Task: estimate the PBE result for Tl<sub>4</sub>AsF (R-3m) (+1% uniaxial strain along [11-20]) (remark: doubtful).
Answer: density of states N(E) averaged over approximately E<sub>F</sub> ± 0.2 eV 0.370 states/eV per atom